Calculated properties

r2SCAN predicts that a (010) slab of PbSnS2 [C2/m, monoclinic] (4.1 Å slab) has a surface energy σ of 0.13 J/m2.